Simulation summary

compound, symmetry, case, method, computed band gap [eV]
MoInO4, I41md, -, DFT-PBEsol, 0.00
PdNiCu, No. 107, "(110) face, 9.4 Å thin film", vdW-DF-cx, 0.00